crystal  space group  case  theory  remark  result
wurtzite AlN alloyed with Gd at 16.7% of the cation sites  -  no applied stress, one quasirandom Al₄₀Gd₈N₄₈ supercell, single-domain homogeneous reversal by way of the h-BN-type structure  DFT-PBEsol  not checked against measurements  polarisation switching barrier 217.8 meV per formula unit; energy of the switched state referenced to the as-built state, dopants staying on the same sites 6.2 meV per formula unit
[Fe(C₂H₂O₂S)(H₂O)₄]+ in water  -  octahedral, sextet, ligand bound by 1 carboxyl O and 1 thiol S; ligand, in any protonation state: thioglycolate  ωB97M-V/SMD//B3LYP-D4 with 12 explicit outer waters  a ligand is largely a radical, so the oxidation state is only formal  total IAO charge of the explicit outer hydration shell 0.50 e
rutile TiO2  P42/mnm  Y on Ti's site, in the growth that favours it most, with chemical potentials relative to the elements of -8.54 eV for Y and -7.76 eV for Ti  r2SCAN with HSE06 band edges  not checked against measurements  formation energy E_f of the defect with charge +1 for a Fermi level at the top of the valence band 2.37 eV; formation energy E_f of the defect with charge -1 for a Fermi level at the top of the valence band 3.23 eV; energy of defect formation with the Fermi level at the gap centre 1.54 eV
CH₄* dissociation to CH₃* + H* on Ni-terminated δ-Ni₂Si(100) (cell axes ordered b < a < c)  -  -  r2SCAN+rVV10//rev-vdW-DF2  not checked against measurements  energy of reaction with all species adsorbed separately 0.22 eV
gas-phase reaction V(OEt)4 → VH(OEt)3 + MeCHO  -  -  PBE0-D3(BJ)  -  absolute wavenumber of the transition state's imaginary normal mode 158 cm⁻¹; dTS(C-H), breaking bond 1.977 Å; dTS(V-O), breaking bond 2.288 Å; V···H separation in the TS structure for the nascent bond 1.678 Å
the gas-phase dissociative ionization e⁻ + GaMe → Ga + CH3⁺ + 2 e⁻  -  -  PBE0-D3(BJ)//ωB97X-D3(BJ)  not checked against measurements  thermochemical threshold Eth(0 K) 12.60 eV
the reaction Al(iPr-amd)(CH3)2* → Al(iPr-amd)(CH3)* + CH3* on Cu(111)  -  iPr-amd: N,N'-diisopropylacetamidinate  harmonic transition-state theory on RPBE//rev-vdW-DF2  -  log10 of the site-normalized backward rate constant in s⁻¹ at unit coverages, 300 °C 1.7; log10 of the probability of reaction per surface impingement from the gas at 300 °C -26.1
Al₅W  #182  W randomly substituted for Al, 8% of Al sites, equivalent to 6.2 per 100 total lattice sites  DFT-PBEsol  -  minimum W–W nearest-neighbor distance 2.58 Å; minimum W–Al nearest-neighbor distance 2.62 Å; minimum Al–Al nearest-neighbor distance 2.63 Å
cubic AlAs  -  aluminum-site lanthanum (La_Al), electrically neutral, 1x10^20 defects/cc  HSE06 (partly with r2SCAN force constants) + T-matrix and Boltzmann transport  the same calculation in r2SCAN missed its lab check; from a small supercell, whose images affect the defect strongly  lattice thermal conductivity κL at 300 K for a boundary mean free path of 20 nm 6.82 W/(m·K); lattice thermal conductivity κL at 300 K for a boundary mean free path of 100 nm 13.3 W/(m·K); lattice thermal conductivity κL at 300 K for a boundary mean free path of 1000 nm 19.5 W/(m·K)
organosilicate glass (SiCOH) with CH2 as a quarter of its bridges (modelled as Si32C16O48H32)  -  one NH3 molecule  rev-vdW-DF2 on r2SCAN+rVV10 geometries  not checked against measurements; the glass is a bond-switching model  solution energy E_sol at the lowest-energy site (gas-phase reference, negative = bound, median over 5 simulation cells) -0.46 eV
MeC(NMe)2* + N₂H₄* → MeC(NMe)(NHMe)* + NH₂NH* on Ru(0001)  -  HMe-amd: N,N'-dimethylacetamidine, Me-amd: N,N'-dimethylacetamidinate  RPBE//rev-vdW-DF2  -  ΔE‡ from the separately adsorbed reactants 0.78 eV
amorphous InGaZnO₄ quenched at 3 K/ps  -  In atom (bonded to 6 O at 2.13 to 2.36 Å), non-defective cell, melt-quench realization 4  r2SCAN with semicore states  such values missed their lab check, which had only other elements; a learned potential made the glass  nuclear quadrupole interaction constant C_Q(¹¹⁵In) 268 MHz
gas-phase reaction BiCl2(NHMe) → BiCl2 + NHMe  -  -  a collision-limit estimate on CCSD(T)//PBE0-D3(BJ)  not checked against measurements  upper-limit estimate of log10(k∞ / s⁻¹) at T = 200 °C -4.8; upper-limit estimate of log10(k∞ / s⁻¹) at T = 300 °C -0.7; upper-limit estimate of log10(k∞ / s⁻¹) at T = 400 °C 2.2
native oxide of tungsten, modeled as amorphous WO₃ with 4.1 OH per nm²  -  reaction O-H* + MoO2Cl2 → O-MoO2Cl* + HCl, A = 1.46 nm², P = 10 Pa  transition-state theory on rev-vdW-DF2//r2SCAN+rVV10  this method missed its lab check on sticking probabilities; a lower path may exist; one patch of a glass that a learned potential made; other bonds change too  Arrhenius activation energy of the reaction from the adsorbed state at 250 °C 0.33 eV; log10 of the first-order rate constant for reaction of the adsorbed species, in s⁻¹, at 250 °C 8.8; log10(k_−1/s⁻¹) for the reverse step at 250 °C 10.9; log10 of the reactive sticking probability at 250 °C -4.0
amorphous In-Ga-Zn-O (In:Ga:Zn = 2:1:1)  -  O atom (neighbours Zn at 1.92 Å (which has 4 O), In at 2.03 Å (6 O), In at 2.13 Å (6 O); 3.4 Å from the defect) at an O vacancy (charge 0; the missing O was bonded to 2 In and 2 Zn; nearest metals In at 1.3 Å, In at 1.8 Å, Zn at 2.3 Å, Zn at 2.7 Å and Ga at 3.5 Å), 1 eV broadening applied, energy calibrant: measured ZnO peak  LAK with a full core hole on r2SCAN geometries  not checked against measurements; a learned potential made the glass; includes a lasting rearrangement of the glass  O K-edge absorption cross section at the 1st of 3 peaks 0.96 Mb; maximum cross-section σ_max of O K-edge absorption peak 2 of 3 0.80 Mb; O K-edge XANES peak cross-section (peak 3 of 3) 0.36 Mb
Hf₀.₅Zr₀.₅O₂:Dy (6.25 cat%) in the monoclinic P21/c phase with compensating V_O on 1.56% of sites  -  zero external stress, random alloy modelled by one Hf₁₅Zr₁₅Dy₂O₆₃ SQS  DFT (LDA)  -  tr(ε^S)/3 (static, relative) 18.1; smallest principal static relative permittivity, strain-clamped 15.2; middle principal static relative permittivity at fixed strain 18.6; largest eigenvalue of the static dielectric tensor at fixed strain 20.3